Calculated properties

PET-OMAD-S (machine-learned potential) predicts that tetragonal ordered AlAs0.5P0.5 (P-4m2, no. 115) (+3% uniaxial strain along [001]) has an elastic strain energy of 4.478 meV/atom and a longitudinal stress in uniaxial tension (+) or compression (−) of 2.282 GPa. DFT-LDA predicts that hexagonal AlP (aluminum monophosphide) (P-6m2, no. 187) (at 2 GPa) has a computed energy gap of 0.0 eV. In the lab, AlP (phase not stated) at ambient pressure shows a band gap of 2.45 eV (approximate).